With hybrid DFT (HSE06), we obtain for SrZn7O8 (Cm, monoclinic) a calculated bandgap of 2.69 eV. With DFT-PBEsol, we obtain for the point defect S(i) in Hf11N12 (P-1, triclinic) a single-atom sulfur binding energy in the host of -3.43 eV, a partial atomic volume of a single added S atom of 9.6 Å^3 and a change in the cell's net magnetic moment due to a single sulfur interstitial of 0.00 μB.